Simulation summary

[PBEsol+DMFT] Mn2CoIrNi5 (space group Cm, No. 8): largest long-lived d-shell local moment in the paramagnetic state = 3.452 μB, max. instantaneous d moment = 3.639 μB
[PBEsol+DMFT] Cu2CdSnTe4 (space group I-42m, No. 121), Mn_Cu defect, 25% Mn: largest long-lived d-shell local moment in the paramagnetic state = 4.782 μB, max. instantaneous d moment = 4.806 μB